Compound & Space group & Theory & Result \\
\hline
CrF₅Na₂ & C2/c & r2SCAN+U & first-neighbor distance r(Cr–F) 1.89 Å; first-neighbor distance r(Na–F) 2.20 Å \\
Ni4Pd4Cu5 & I4/m & DFT (r2SCAN) & d_NN(Ni–Ni) 2.42 Å; first-neighbor distance r(Ni–Cu) 2.56 Å; first-neighbor distance r(Pd–Cu) 2.56 Å \\